First-principles data

Crystal	Space group	Theory	Remark	Theoretical band gap [eV]
Fr2AgFeF6	Fm-3m	DFT-HSE06	-	4.04
Rb3CeEr2S6	C2/m	r2SCAN+rVV10	4f levels left out	0.79
Cd(SeH)Br	C2/m	DFT-HSE06	-	3.12
CsCdRuBr6	C2	DFT-HSE06	-	1.97
LiBa2CuH6	Fm-3m	DFT-HSE06	-	1.97
Ba2ZnV2O8	P2_1/c	DFT-HSE06	-	5.15
Au6ZnSn	C2/m	DFT-HSE06	-	0.00
C16H11Cl4CsO6	P-1	DFT-HSE06	-	4.51
CaAuF6	P-1	DFT-HSE06	-	2.48
Np3S5	Pnma	DFT-HSE06	-	1.15
Zr6Ga3C2N	C2/m	DFT-r2SCAN	-	0.00
HgSb4Se7	P-3m1	r2SCAN+rVV10	-	0.15